F8TlV (Amm2), on the lattice of TlNbF8
functional: DSH
onset of the high-absorption region (α ≥ 10/μm): 7.239 eV
reflectivity at 589 nm: 5.462 %
index of refraction at 589 nm: 1.610
extinction coefficient k at 589 nm: 0.000
index of refraction at 193 nm: 1.915
extinction coefficient k at 193 nm: 0.000

Al2As2GaInSb2 (Cm)
functional: r2SCAN
onset of the high-absorption region (α ≥ 10/μm): 2.196 eV
reflectivity at 589 nm: 36.27 %
index of refraction at 589 nm: 3.991
index of refraction at 193 nm: 1.078
extinction coefficient k at 193 nm: 2.459

Au4CdHgBr8 (Amm2)
functional: r2SCAN
remark: doubtful: two programs disagree under PBEsol
onset of the high-absorption region (α ≥ 10/μm): 3.651 eV

OZn (P3m1), +1.2% uniaxial strain along [11-20]
functional: r2SCAN
onset of the high-absorption region (α ≥ 10/μm): 3.035 eV
reflectivity at 589 nm: 12.55 %
index of refraction at 589 nm: 2.041
extinction coefficient k at 589 nm: 0.297
index of refraction at 193 nm: 2.013
extinction coefficient k at 193 nm: 0.407
experiment: unstrained OZn (wurtzite, P63mc): refractive index = 2.029 (one of two listed values)